ScPd4As2 (P42/mnm) | DFT-PBEsol | calculated band-gap energy: 0.00 eV
InAu₅ (R32, no. 155) | DFT-r2SCAN (remark: doubtful) | DOS near EF (about ±0.4 eV): 0.312 states/eV per atom